Relaxed structures from a DFT study of Ir on Si's site at the 90° Shockley partial in Si (Fd-3m)

They can include metastable forms and reference structures, such as a clean host or a free molecule. Learned potentials proposed many of the starting structures, and made any amorphous part.

The defect in the dipole's cell (IrSi575, charge +1), relaxed in r2SCAN:
576
Lattice="18.8433 -18.9121 -0.0004 21.0148 18.9121 -0.0003 0 0 15.3992" pbc="T T T"
Si 16.46 -12.981 0.04
Si 23.082 -12.99 0.046
Si 18.675 -12.197 0.037
Si 25.255 -12.156 0.041
Si 11.933 -9.84 0.027
Si 18.641 -9.836 -0.001
Si 7.473 -6.654 0.049
Si 9.704 -5.786 0.046
Si 30.743 3.398 0.04
Si 30.727 5.809 0.032
Si 32.957 6.676 0.039
Si 26.265 9.035 0.014
Si 21.786 9.849 0.001
Si 28.495 9.858 0.031
Si 15.163 12.177 0.033
Si 21.751 12.211 0.037
Si 17.34 13.001 0.034
Si 23.968 12.996 0.048
Si 21.003 -16.151 0.096
Si 16.562 -15.341 0.076
Si 9.693 -3.369 0.067
Si 31.83 -2.914 0.077
Si 5.063 -2.749 0.105
Si 35.367 2.769 0.081
Si 8.646 2.896 0.13
Si 4.338 3.568 0.1
Si 17.238 15.353 0.082
Si 23.866 15.357 0.087
Si 19.415 16.162 0.087
Si 37.956 -0.39 0.157
Si 2.471 0.402 0.183
Si 35.709 0.413 0.194
Si 4.731 -0.393 0.256
Si 31.492 -0.624 0.36
Si 9.086 0.617 0.533
Si 29.319 -0.544 1.327
Si 11.359 0.628 1.426
Si 15.753 -0.394 1.697
Si 26.445 -3.552 1.831
Si 13.15 -3.471 1.826
Si 19.914 -3.537 1.843
Si 15.452 -2.738 1.825
Si 22.155 -2.734 1.844
Si 22.497 -0.394 1.81
Si 18.019 0.397 1.765
Si 24.802 0.384 1.795
Si 18.293 2.746 1.823
Si 11.775 2.91 1.787
Si 20.531 3.549 1.839
Si 13.99 3.598 1.807
Si 14.052 5.937 1.848
Si 15.298 -9.829 1.926
Si 21.949 -9.838 1.922
Si 28.518 -9.796 1.873
Si 17.53 -9.048 1.918
Si 24.146 -9.028 1.915
Si 30.728 -6.771 1.876
Si 17.564 -6.686 1.88
Si 24.172 -6.68 1.88
Si 13.086 -5.851 1.879
Si 19.798 -5.896 1.876
Si 26.377 -5.9 1.86
Si 28.64 -2.796 1.883
Si 25.009 2.732 1.852
Si 27.318 3.39 1.873
Si 27.369 5.808 1.914
Si 20.635 5.909 1.874
Si 16.257 6.708 1.869
Si 22.87 6.694 1.886
Si 9.684 6.8 1.866
Si 16.278 9.053 1.908
Si 22.901 9.059 1.92
Si 11.898 9.821 1.873
Si 25.134 9.838 1.933
Si 18.475 9.855 1.917
Si 17.691 -16.139 2.012
Si 19.89 -15.348 2.013
Si 13.1 -13.002 1.969
Si 19.786 -12.99 1.969
Si 15.325 -12.199 1.959
Si 21.984 -12.195 1.965
Si 10.816 -9.022 1.954
Si 10.827 -6.617 1.958
Si 32.907 -5.965 1.965
Si 6.317 -5.887 1.98
Si 32.839 -3.633 2.034
Si 6.242 -3.514 2.018
Si 34.979 -2.76 2.013
Si 8.464 -2.648 2.029
Si 31.973 2.689 1.991
Si 5.436 2.768 2.035
Si 34.191 3.541 1.991
Si 7.566 3.659 2.042
Si 7.506 5.992 1.972
Si 29.605 6.63 1.952
Si 29.611 9.036 1.954
Si 18.436 12.21 1.956
Si 25.107 12.213 1.966
Si 20.635 13.004 1.966
Si 20.527 15.361 2.008
Si 22.726 16.152 2.019
Si 1.398 -0.4 2.103
Si 34.665 -0.407 2.14
Si 39.001 0.41 2.093
Si 5.8 0.421 2.206
Si 32.418 0.357 2.24
Si 8.082 -0.311 2.392
Si 12.378 -0.303 3.42
Ir 28.454 0.084 3.422
Si 14.674 0.408 3.596
Si 12.026 -2.644 3.742
Si 19.098 -0.399 3.694
Si 26.052 -0.37 3.694
Si 21.358 0.406 3.702
Si 15 2.752 3.723
Si 17.223 3.541 3.749
Si 10.773 3.759 3.737
Si 18.639 -9.838 3.848
Si 25.222 -9.826 3.844
Si 27.417 -9.05 3.8
Si 14.171 -9.043 3.847
Si 20.855 -9.045 3.842
Si 14.199 -6.663 3.809
Si 20.891 -6.684 3.805
Si 27.414 -6.729 3.786
Si 29.628 -6.05 3.795
Si 16.454 -5.898 3.799
Si 23.108 -5.878 3.801
Si 29.633 -3.743 3.778
Si 16.555 -3.536 3.756
Si 23.23 -3.518 3.772
Si 18.818 -2.749 3.758
Si 25.453 -2.696 3.755
Si 28.49 2.421 3.764
Si 21.622 2.758 3.759
Si 23.886 3.539 3.768
Si 17.325 5.899 3.789
Si 23.98 5.903 3.805
Si 10.778 6.063 3.778
Si 12.996 6.744 3.776
Si 19.54 6.7 3.801
Si 26.237 6.658 3.815
Si 12.998 9.065 3.797
Si 19.57 9.059 3.837
Si 15.193 9.843 3.837
Si 21.786 9.849 3.848
Si 21.003 -16.152 3.946
Si 16.548 -15.346 3.928
Si 16.454 -12.986 3.891
Si 23.08 -12.993 3.896
Si 18.67 -12.2 3.888
Si 25.253 -12.161 3.89
Si 11.932 -9.843 3.877
Si 7.475 -6.655 3.898
Si 9.706 -5.786 3.895
Si 9.695 -3.37 3.917
Si 31.701 -2.765 3.908
Si 35.348 2.764 3.935
Si 30.726 3.394 3.886
Si 4.338 3.566 3.95
Si 30.726 5.806 3.88
Si 32.954 6.672 3.888
Si 26.262 9.045 3.851
Si 28.496 9.857 3.879
Si 15.158 12.178 3.88
Si 21.751 12.21 3.884
Si 17.333 13.005 3.884
Si 23.968 12.995 3.895
Si 17.231 15.358 3.93
Si 23.867 15.357 3.936
Si 19.409 16.164 3.939
Si 5.064 -2.749 3.955
Si 31.01 -0.469 3.989
Si 37.925 -0.392 4.027
Si 2.472 0.401 4.034
Si 8.647 2.896 3.98
Si 4.731 -0.393 4.106
Si 35.66 0.405 4.074
Si 9.091 0.618 4.383
Si 11.363 0.629 5.275
Si 28.626 -0.668 5.528
Si 15.752 -0.393 5.546
Si 24.713 0.385 5.529
Si 22.441 -0.389 5.614
Si 18.017 0.396 5.61
Si 11.777 2.911 5.636
Si 27.305 3.423 5.627
Si 28.516 -9.798 5.722
Si 30.73 -6.79 5.721
Si 17.558 -6.691 5.729
Si 24.151 -6.705 5.732
Si 13.085 -5.851 5.729
Si 19.792 -5.9 5.724
Si 26.358 -5.949 5.716
Si 26.401 -3.613 5.687
Si 13.15 -3.471 5.675
Si 19.903 -3.54 5.687
Si 28.638 -2.984 5.734
Si 15.452 -2.738 5.673
Si 22.139 -2.735 5.682
Si 18.291 2.746 5.67
Si 24.995 2.731 5.682
Si 20.528 3.549 5.683
Si 13.992 3.598 5.655
Si 27.356 5.824 5.72
Si 14.053 5.937 5.696
Si 20.634 5.909 5.721
Si 16.258 6.707 5.718
Si 22.868 6.697 5.73
Si 9.684 6.797 5.715
Si 11.9 9.806 5.722
Si 13.082 -13.018 5.82
Si 19.781 -12.995 5.818
Si 15.311 -12.211 5.81
Si 21.98 -12.203 5.814
Si 15.291 -9.839 5.776
Si 21.941 -9.849 5.772
Si 17.523 -9.055 5.768
Si 10.815 -9.023 5.803
Si 24.137 -9.048 5.766
Si 10.827 -6.618 5.808
Si 6.318 -5.887 5.828
Si 32.887 -5.933 5.785
Si 32.802 -3.584 5.822
Si 34.953 -2.748 5.848
Si 31.928 2.674 5.841
Si 34.164 3.52 5.848
Si 7.506 5.99 5.822
Si 29.6 6.626 5.796
Si 29.611 9.033 5.803
Si 16.277 9.052 5.754
Si 22.9 9.061 5.768
Si 25.133 9.841 5.777
Si 18.474 9.856 5.765
Si 18.435 12.211 5.803
Si 25.107 12.214 5.813
Si 20.634 13.002 5.813
Si 17.687 -16.142 5.86
Si 19.886 -15.351 5.861
Si 6.244 -3.514 5.866
Si 8.465 -2.648 5.878
Si 34.452 -0.424 5.942
Si 39.002 0.41 5.939
Si 5.436 2.767 5.885
Si 7.567 3.658 5.892
Si 20.526 15.358 5.854
Si 22.725 16.15 5.866
Si 1.399 -0.402 5.951
Si 32.071 0.298 6.016
Si 5.803 0.42 6.054
Si 8.085 -0.311 6.241
Si 12.379 -0.302 7.271
Si 14.675 0.409 7.447
Si 19.095 -0.398 7.542
Si 25.642 -0.407 7.51
Si 21.354 0.409 7.544
Si 27.885 0.366 7.486
Si 27.418 -6.744 7.644
Si 29.641 -6.089 7.649
Si 16.453 -5.9 7.648
Si 16.554 -3.536 7.605
Si 23.184 -3.541 7.617
Si 25.402 -2.757 7.607
Si 18.817 -2.748 7.607
Si 12.027 -2.644 7.592
Si 28.374 2.691 7.613
Si 15 2.754 7.574
Si 21.617 2.76 7.606
Si 17.223 3.54 7.598
Si 23.879 3.544 7.604
Si 10.775 3.758 7.587
Si 17.325 5.897 7.637
Si 23.977 5.906 7.649
Si 10.779 6.063 7.628
Si 12.999 6.741 7.627
Si 19.54 6.699 7.649
Si 26.235 6.659 7.65
Si 13 9.061 7.648
Si 16.447 -12.992 7.739
Si 23.079 -12.996 7.745
Si 18.664 -12.206 7.736
Si 25.252 -12.165 7.741
Si 11.928 -9.845 7.728
Si 18.632 -9.845 7.698
Si 25.221 -9.832 7.696
Si 20.847 -9.054 7.692
Si 27.418 -9.062 7.653
Si 14.168 -9.046 7.697
Si 7.475 -6.655 7.747
Si 14.198 -6.664 7.658
Si 20.875 -6.696 7.656
Si 23.088 -5.896 7.652
Si 9.706 -5.785 7.744
Si 29.663 -3.792 7.67
Si 30.713 5.802 7.738
Si 32.945 6.667 7.741
Si 26.26 9.046 7.693
Si 19.57 9.058 7.685
Si 21.786 9.848 7.696
Si 15.19 9.854 7.675
Si 28.495 9.858 7.727
Si 15.149 12.196 7.705
Si 21.752 12.21 7.732
Si 17.329 13.01 7.728
Si 23.968 12.994 7.742
Si 21.002 -16.154 7.793
Si 16.543 -15.353 7.775
Si 9.696 -3.369 7.766
Si 31.768 -2.872 7.804
Si 5.065 -2.75 7.803
Si 37.873 -0.397 7.832
Si 35.341 2.758 7.777
Si 8.649 2.896 7.83
Si 30.718 3.387 7.751
Si 4.337 3.564 7.799
Si 17.219 15.364 7.769
Si 23.868 15.355 7.782
Si 19.401 16.164 7.776
Si 2.477 0.4 7.879
Si 35.577 0.39 7.857
Si 4.735 -0.394 7.954
Si 31.259 -0.599 8.136
Si 9.092 0.617 8.234
Si 11.365 0.629 9.127
Si 29.052 -0.646 9.187
Si 15.754 -0.393 9.397
Si 26.415 -3.604 9.534
Si 13.151 -3.47 9.525
Si 19.894 -3.542 9.54
Si 28.626 -2.919 9.535
Si 15.453 -2.738 9.524
Si 22.128 -2.738 9.539
Si 22.386 -0.387 9.49
Si 18.019 0.397 9.463
Si 24.628 0.419 9.463
Si 18.29 2.747 9.521
Si 24.965 2.761 9.539
Si 11.778 2.912 9.487
Si 20.527 3.549 9.534
Si 27.26 3.51 9.545
Si 13.993 3.6 9.509
Si 15.292 -9.835 9.626
Si 21.941 -9.849 9.622
Si 28.518 -9.804 9.576
Si 17.524 -9.054 9.618
Si 24.137 -9.046 9.616
Si 30.741 -6.802 9.584
Si 17.556 -6.691 9.58
Si 24.155 -6.703 9.58
Si 13.086 -5.85 9.579
Si 19.788 -5.901 9.576
Si 26.36 -5.939 9.562
Si 14.052 5.94 9.551
Si 20.634 5.909 9.571
Si 27.335 5.882 9.591
Si 16.259 6.708 9.564
Si 22.868 6.697 9.58
Si 9.685 6.793 9.566
Si 16.277 9.055 9.595
Si 22.9 9.061 9.617
Si 11.904 9.798 9.578
Si 25.132 9.841 9.624
Si 18.475 9.855 9.613
Si 18.434 12.211 9.647
Si 17.686 -16.144 9.704
Si 19.885 -15.353 9.709
Si 13.09 -13.01 9.669
Si 19.78 -12.997 9.666
Si 15.317 -12.206 9.659
Si 21.979 -12.204 9.663
Si 10.815 -9.019 9.654
Si 10.828 -6.615 9.658
Si 32.913 -5.977 9.651
Si 6.317 -5.887 9.677
Si 32.857 -3.645 9.711
Si 6.243 -3.514 9.715
Si 34.984 -2.754 9.713
Si 8.465 -2.648 9.727
Si 31.955 2.672 9.701
Si 5.436 2.766 9.734
Si 34.178 3.53 9.695
Si 7.566 3.656 9.742
Si 7.506 5.988 9.672
Si 29.596 6.639 9.653
Si 29.61 9.042 9.654
Si 25.107 12.214 9.661
Si 20.634 13.002 9.66
Si 20.524 15.36 9.696
Si 22.725 16.147 9.71
Si 1.384 -0.405 9.78
Si 38.978 0.404 9.753
Si 34.594 -0.409 9.851
Si 5.803 0.419 9.903
Si 32.312 0.327 9.991
Si 8.084 -0.311 10.091
Si 12.383 -0.302 11.123
Si 28.047 0.329 11.155
Si 25.759 -0.398 11.328
Si 14.681 0.408 11.301
Si 25.421 -2.741 11.447
Si 12.028 -2.643 11.443
Si 19.084 -0.398 11.406
Si 21.335 0.413 11.423
Si 28.404 2.67 11.443
Si 15.003 2.752 11.426
Si 10.774 3.757 11.438
Si 18.637 -9.839 11.548
Si 25.222 -9.829 11.545
Si 27.419 -9.055 11.502
Si 14.17 -9.043 11.547
Si 20.852 -9.048 11.542
Si 14.198 -6.663 11.509
Si 20.882 -6.689 11.505
Si 27.42 -6.736 11.49
Si 29.639 -6.058 11.491
Si 16.452 -5.899 11.5
Si 23.096 -5.888 11.5
Si 29.653 -3.755 11.474
Si 16.552 -3.536 11.457
Si 23.2 -3.53 11.465
Si 18.813 -2.749 11.462
Si 21.609 2.764 11.463
Si 17.226 3.542 11.451
Si 23.867 3.553 11.471
Si 17.326 5.901 11.488
Si 23.972 5.915 11.507
Si 10.779 6.062 11.481
Si 12.996 6.745 11.484
Si 19.543 6.697 11.502
Si 26.222 6.689 11.519
Si 12.998 9.067 11.511
Si 19.571 9.058 11.535
Si 15.199 9.831 11.53
Si 21.787 9.846 11.548
Si 21.002 -16.154 11.641
Si 16.557 -15.344 11.624
Si 16.457 -12.984 11.589
Si 23.079 -12.995 11.595
Si 18.672 -12.2 11.586
Si 25.253 -12.163 11.591
Si 11.931 -9.841 11.577
Si 7.475 -6.65 11.599
Si 9.706 -5.783 11.595
Si 9.696 -3.368 11.617
Si 31.781 -2.889 11.649
Si 35.36 2.767 11.629
Si 30.733 3.396 11.595
Si 4.336 3.564 11.648
Si 30.721 5.809 11.586
Si 32.952 6.673 11.59
Si 26.255 9.065 11.553
Si 28.495 9.864 11.579
Si 15.171 12.161 11.566
Si 21.75 12.209 11.582
Si 17.342 13.001 11.581
Si 23.969 12.989 11.594
Si 17.247 15.353 11.624
Si 23.865 15.353 11.633
Si 19.422 16.162 11.632
Si 5.062 -2.751 11.651
Si 37.948 -0.392 11.702
Si 2.462 0.398 11.717
Si 35.699 0.412 11.737
Si 8.647 2.896 11.68
Si 4.725 -0.395 11.796
Si 31.333 -0.608 11.996
Si 9.09 0.617 12.084
Si 29.094 -0.612 12.986
Si 11.362 0.628 12.976
Si 15.757 -0.393 13.256
Si 22.44 -0.386 13.335
Si 18.024 0.397 13.33
Si 24.708 0.407 13.287
Si 11.777 2.91 13.337
Si 28.517 -9.796 13.426
Si 30.728 -6.761 13.439
Si 17.561 -6.687 13.43
Si 24.164 -6.692 13.428
Si 19.794 -5.897 13.426
Si 26.369 -5.921 13.408
Si 13.087 -5.849 13.43
Si 26.439 -3.582 13.376
Si 13.152 -3.469 13.377
Si 19.904 -3.538 13.39
Si 28.652 -2.883 13.368
Si 15.454 -2.738 13.377
Si 22.141 -2.733 13.387
Si 18.291 2.748 13.377
Si 24.985 2.754 13.385
Si 20.529 3.548 13.396
Si 27.279 3.495 13.375
Si 13.992 3.597 13.358
Si 14.054 5.937 13.4
Si 20.635 5.908 13.427
Si 27.344 5.871 13.433
Si 16.26 6.707 13.419
Si 22.869 6.694 13.441
Si 9.684 6.799 13.417
Si 11.895 9.827 13.434
Si 13.098 -13.003 13.518
Si 19.786 -12.991 13.517
Si 15.324 -12.2 13.509
Si 21.984 -12.198 13.514
Si 15.297 -9.831 13.476
Si 21.946 -9.843 13.472
Si 10.816 -9.018 13.504
Si 17.529 -9.05 13.468
Si 24.143 -9.037 13.465
Si 10.828 -6.614 13.508
Si 32.923 -5.996 13.496
Si 6.316 -5.886 13.529
Si 32.881 -3.674 13.541
Si 31.972 2.681 13.545
Si 34.192 3.54 13.544
Si 7.505 5.991 13.522
Si 29.601 6.64 13.501
Si 29.612 9.042 13.504
Si 16.28 9.052 13.457
Si 22.9 9.06 13.473
Si 25.134 9.835 13.491
Si 18.478 9.853 13.465
Si 18.439 12.208 13.503
Si 25.106 12.211 13.52
Si 20.638 13.001 13.513
Si 17.695 -16.138 13.557
Si 19.893 -15.348 13.559
Si 6.24 -3.513 13.566
Si 34.999 -2.759 13.556
Si 8.463 -2.648 13.577
Si 1.409 -0.401 13.643
Si 39.019 0.413 13.626
Si 5.434 2.767 13.584
Si 7.565 3.658 13.592
Si 20.53 15.358 13.555
Si 22.729 16.149 13.566
Si 34.66 -0.406 13.682
Si 32.403 0.345 13.803
Si 5.793 0.419 13.75
Si 8.078 -0.312 13.939
Si 12.376 -0.303 14.972
Si 28.083 0.352 14.971
Si 14.672 0.408 15.149
Si 25.802 -0.392 15.2
Si 27.424 -6.718 15.339
Si 16.457 -5.897 15.35
Si 23.103 -5.881 15.349
Si 29.658 -3.673 15.339
Si 16.559 -3.534 15.308
Si 23.213 -3.523 15.315
Si 18.824 -2.747 15.314
Si 25.436 -2.731 15.29
Si 12.025 -2.645 15.292
Si 19.12 -0.399 15.261
Si 21.395 0.403 15.281
Si 28.415 2.679 15.289
Si 15 2.751 15.275
Si 21.628 2.756 15.317
Si 17.222 3.542 15.302
Si 23.891 3.532 15.326
Si 10.773 3.758 15.287
Si 17.325 5.899 15.34
Si 10.778 6.063 15.329
Si 12.996 6.745 15.328
Si 25.226 -9.82 15.395
Si 14.173 -9.041 15.397
Si 20.856 -9.044 15.392
Si 27.423 -9.041 15.352
Si 14.201 -6.661 15.359
Si 20.888 -6.685 15.355
Si 29.628 -5.999 15.358
Si 23.983 5.898 15.363
Si 26.243 6.64 15.385
Si 19.54 6.7 15.353
Si 12.998 9.067 15.352
Si 19.571 9.059 15.388
Si 15.195 9.842 15.387
